We ran SOGGA on monoclinic MnAu$_6$CdAg (space group Cm, no. 8) (remark: doubtful: it includes the strain energy of another functional's geometry) and found that its enthalpy of mixing ΔH$_{mix}$ from the C2/m end members MnAu$_6$Ag$_2$ and MnAu$_6$Cd$_2$ is -9.237 meV atom⁻¹.